Ca_i in a-SiOCN:H (11% H), mean over the most stable site of each cell
functional: r2SCAN meta-GGA
remark: not checked against measurements; the glass is a bond-switching model; a charge between them is left out, as it didn't stay on the guest
charge-state transition level (+2/0) referenced to the VBM: 2.17 eV